- Cs3OBr in P63/mmc: r2SCAN+rVV10 energy above the convex hull 0.0 meV per atom, cohesive energy 2.91 eV atom⁻¹, mass per unit volume 4.57 g/cc
- V2WSe2S4 in P3m1: r2SCAN+rVV10 shortest V–S bond length 2.37 Å, shortest W–Se bond length 2.52 Å
- cesium mercury bromide Cs4Hg3Br10 in I4/mmm: r2SCAN+rVV10 shortest Hg–Br bond length 2.72 Å, shortest Cs–Br bond length 3.58 Å
- C12H12Br2CdN2O2 in P-1: r2SCAN+rVV10 shifted to the HSE06 gap n(589 nm) at 37° from the a axis 1.72, index of refraction at 28° to the b-axis for a wavelength of 589 nm 1.92, n (λ = 589 nm, E at 41° to c) 2.15